DFT results

At the ωB97X-D3(BJ) level, gaseous HfS2⁻ (doublet, anion of: hafnium disulfide) shows a vibrational zero-point energy of 0.065 eV.
According to ωB97X-D3(BJ), gaseous MoO(NMe2)2 (name: bis(dimethylamido)oxomolybdenum) has a vibrational zero-point energy of 4.592 eV.
According to ωB97X-D3(BJ), gaseous TaCl4(OPh)⁺ (doublet, cation of: tetrachloro(phenoxo)tantalum) has a vibrational zero-point energy of 2.733 eV.
According to ωB97X-D3(BJ), gaseous MnCp(OH)⁺ (quintet, cation of: (cyclopentadienyl)(hydroxo)manganese) has a vibrational zero-point energy of 2.625 eV.
At the ωB97X-D3(BJ) level, gaseous WCl5(NCO)⁺ (doublet, cation of: pentachloro(isocyanato)tungsten) shows a vibrational zero-point energy of 0.572 eV.
According to ωB97X-D3(BJ), gaseous Si(OMe)3(O2CH)⁺ (doublet, cation of: (formato)trimethoxysilane) has a vibrational zero-point energy of 4.200 eV.
According to ωB97X-D3(BJ), gaseous AsF2 (name: arsenic difluoride) has a vibrational zero-point energy of 0.105 eV.
At the ωB97X-D3(BJ) level, gaseous WH3 (name: tungsten trihydride) shows a vibrational zero-point energy of 0.479 eV.
According to ωB97X-D3(BJ), gaseous TiCl4(SMe2) (name: tetrachloro(dimethyl sulfide)titanium) has a vibrational zero-point energy of 2.301 eV.
According to ωB97X-D3(BJ), gaseous Mo(Me-amd)2⁻ (doublet, rearranged, anion of: bis(N,N'-dimethylacetamidinato)molybdenum) (remark: the ion is at best metastable) has a vibrational zero-point energy of 7.108 eV.
At the ωB97X-D3(BJ) level, gaseous SnMe2Cl2 (name: dichlorodimethyltin) shows a vibrational zero-point energy of 2.051 eV.
At the ωB97X-D3(BJ) level, gaseous InMe2(CH2Ph)⁻ (doublet, anion of: (benzyl)dimethylindium) shows a vibrational zero-point energy of 5.087 eV.
At the ωB97X-D3(BJ) level, gaseous SiI(NMe2) (name: (dimethylamido)iodosilicon) shows a vibrational zero-point energy of 2.310 eV.
According to ωB97X-D3(BJ), gaseous Sc(SiMe3)Cl2 (name: dichloro(trimethylsilyl)scandium) has a vibrational zero-point energy of 3.100 eV.
According to ωB97X-D3(BJ), gaseous Fe(CO)5 (name: pentacarbonyliron) has a vibrational zero-point energy of 1.177 eV.
According to ωB97X-D3(BJ), gaseous SbFCl⁻ (singlet, anion of: chlorofluoroantimony) (remark: a ground state's spin is unsure) has a vibrational zero-point energy of 0.060 eV.
According to ωB97X-D3(BJ), gaseous InCl(OMe) (name: chloro(methoxo)indium) has a vibrational zero-point energy of 1.143 eV, a lowest harmonic frequency of 54 cm⁻¹ and a highest vibrational frequency in the harmonic approximation of 3096 cm⁻¹.
At the ωB97X-D3(BJ) level, gaseous InHI⁻ (singlet, anion of: hydridoiodoindium) shows a vibrational zero-point energy of 0.118 eV.
At the ωB97X-D3(BJ) level, gaseous RhCp(C2H4)⁻ (doublet, anion of: (cyclopentadienyl)(ethylene)rhodium) shows a vibrational zero-point energy of 3.666 eV.
At the ωB97X-D3(BJ) level, gaseous InCl3(PMe3) (name: trichloro(trimethylphosphine)indium) shows a vibrational zero-point energy of 3.230 eV.
According to ωB97X-D3(BJ), gaseous IrF(CO)3⁺ (doublet, cation of: tricarbonylfluoroiridium) has a vibrational zero-point energy of 0.749 eV, a lowest harmonic frequency of 64 cm⁻¹ and a highest vibrational frequency in the harmonic approximation of 2363 cm⁻¹.
At the ωB97X-D3(BJ) level, gaseous Si2 (name: disilicon) shows a vibrational zero-point energy of 0.035 eV and a vibrational frequency (harmonic) of 568 cm⁻¹.
According to ωB97X-D3(BJ), gaseous SiF3(NH2) (name: aminotrifluorosilane) has a vibrational zero-point energy of 0.967 eV, a lowest harmonic frequency of 111 cm⁻¹ and a highest vibrational frequency in the harmonic approximation of 3730 cm⁻¹.
At the ωB97X-D3(BJ) level, gaseous Al(NCO) (name: (isocyanato)aluminium) shows a vibrational zero-point energy of 0.359 eV, a lowest harmonic frequency of 56 cm⁻¹ and a highest vibrational frequency in the harmonic approximation of 2346 cm⁻¹.